Simulation summary

DFT-r2SCAN run on tetragonal Mg2PdSn2 (I41/amd) finished: distance between the nearest magnesium and palladium atoms = 2.73 Å, distance between the nearest palladium and tin atoms = 2.77 Å
r2SCAN+rVV10 run on monoclinic BaGa2SnSe6 (C2/c) finished: distance between the nearest gallium and selenium atoms = 2.37 Å, distance between the nearest tin and selenium atoms = 2.57 Å, distance between the nearest barium and selenium atoms = 3.23 Å
DFT-r2SCAN run on triclinic ScZr3Nb (P-1) finished: nearest-neighbour Nb–Nb distance = 2.65 Å, distance between the nearest zirconium and niobium atoms = 2.88 Å, distance between the nearest scandium and niobium atoms = 3.01 Å, nearest-neighbour Zr–Zr distance = 3.04 Å
r2SCAN+U run on triclinic Mg7NiSi4O16 (P-1) finished: distance between the nearest silicon and oxygen atoms = 1.62 Å, distance between the nearest magnesium and oxygen atoms = 2.04 Å, distance between the nearest nickel and oxygen atoms = 2.07 Å
DFT-r2SCAN run on tetragonal ZnIn2 (I4/mcm) finished: nearest-neighbour Zn–Zn distance = 2.62 Å, distance between the nearest zinc and indium atoms = 2.99 Å
DFT-r2SCAN run on orthorhombic MoCoSi (Pnma) finished: distance between the nearest cobalt and silicon atoms = 2.26 Å, distance between the nearest molybdenum and silicon atoms = 2.54 Å
r2SCAN+rVV10 run on orthorhombic CsBiHg2S4 (I222) finished: distance between the nearest mercury and sulfur atoms = 2.35 Å, distance between the nearest bismuth and sulfur atoms = 2.72 Å, distance between the nearest cesium and sulfur atoms = 3.54 Å
r2SCAN+U run on orthorhombic Cs2RbMnO4 (Imm2) finished: distance between the nearest manganese and oxygen atoms = 1.69 Å, distance between the nearest rubidium and oxygen atoms = 2.63 Å, distance between the nearest cesium and oxygen atoms = 2.90 Å
r2SCAN+rVV10 run on triclinic C14H14CdCl2N2O4 (P-1) finished: distance between the nearest hydrogen and oxygen atoms = 1.01 Å, distance between the nearest nitrogen and hydrogen atoms = 1.02 Å, distance between the nearest hydrogen and carbon atoms = 1.08 Å, distance between the nearest carbon and oxygen atoms = 1.24 Å, nearest-neighbour C–C distance = 1.38 Å, distance between the nearest nitrogen and cadmium atoms = 2.37 Å
r2SCAN+U run on CsK2PuBr6 (P21/c) finished: distance between the nearest plutonium and bromine atoms = 2.86 Å, distance between the nearest potassium and bromine atoms = 3.30 Å, distance between the nearest cesium and bromine atoms = 3.50 Å
DFT-r2SCAN run on tetragonal Fe6AlSi (P4/mmm) finished: nearest-neighbour Fe–Fe distance = 2.46 Å, distance between the nearest iron and silicon atoms = 2.46 Å, distance between the nearest iron and aluminum atoms = 2.51 Å
DFT-r2SCAN run on Sr4Au2O (I4/mmm) finished: distance between the nearest strontium and oxygen atoms = 2.47 Å, distance between the nearest strontium and gold atoms = 3.15 Å